monoclinic MoNbTa3S10 (space group Cm), Se(S) (site 7 of 10), 1 out of 30; MVS (remark: doubtful: the average over energy may be far from the value at the Fermi level itself, and can even change the other way); average DOS within approximately ±0.4 eV of the Fermi level: 0.503 states/eV per atom
Heusler AlCu2Ti; PBEsol+DMFT; long-time d-shell moment in the paramagnet (maximum over sites): 0.144 Bohr magnetons; largest unscreened (instantaneous) d-shell local moment: 1.661 Bohr magnetons
rhombohedral CuPd3O6 (space group R3); HISS; average DOS within approximately ±0.4 eV of the Fermi level: 0.302 states/eV per atom
trigonal WNbTa2C2 (space group P3m1), Nb(W)[0], 24 atoms per supercell, pure elements as reference; r²SCAN+rVV10; defect formation energy: -0.88 eV
monoclinic Sn4AuSb2(110) surface (space group C2/m), 7.9-Å-thick slab; vdW-DF; average DOS within approximately ±0.2 eV of the Fermi level: 0.352 states/eV per atom
monoclinic ordered W0.75Mo0.25STe (space group Cm), two-dimensional structure, 2 monolayers; rVV10; conduction band minimum below the vacuum level: 3.97 eV
orthorhombic Al5GaNi6 (space group Cmmm), V(Al)[0] (site 3 of 3), 36 atoms per supercell; DFT-r2SCAN; average DOS within approximately ±0.4 eV of the Fermi level: 0.491 states/eV per atom
monoclinic Ag2Mg3Sr2 (space group C2/m); MS0; average DOS within approximately ±0.4 eV of the Fermi level: 0.525 states/eV per atom
tetragonal ordered CsZn0.75Cd0.25As (space group I-42m); DFT-HSE06; mixing energy relative to CsCdAs and CsZnAs in the P4/nmm structure: 8.139 meV atom⁻¹
orthorhombic Zn2Ir3Fe(010) surface (space group Cmmm), 6.3-Å-thick slab; DFT-HSE06; magnetic moment: 0.77 μ_B/atom
W2TiMoSi4 (space group Pmm2), As substituting for Si (next to 4 Mo, 6 Si and 2 W), 1 in 16; DFT-HSE06; average DOS within approximately ±0.4 eV of the Fermi level: 0.346 states/eV per atom
orthorhombic ordered Sr3Si0.5Ge0.5O (space group Pmn21); DFT-PBEsol (remark: doubtful: the gap is so narrow that the bands may be inverted); directional harmonic mean hole mass ⟨1/m_h*⟩⁻¹: 0.141 m_e